m-HfO2, tellurium dopant on an oxygen site (Te_O), charge +1, spin 1/2, on the O site with 3 Hf at a mean 2.08 Å, about C1 symmetry, nucleus: O with 3 Hf at 2.04 to 2.29 Å, 2.63 Å from the atom with the most spin / DD-PBE0 on HSE06 geometries (remark: this charge is never the stable one) / isotropic ¹⁷O hyperfine coupling a: -23.2 MHz / axial ¹⁷O hyperfine coupling b (A∥ = a + 2b): -16.6 MHz / quadrupole coupling eQVzz/h of ¹⁷O: -0.61 MHz / net spin on the atom (in its Voronoi cell): 0.103 electrons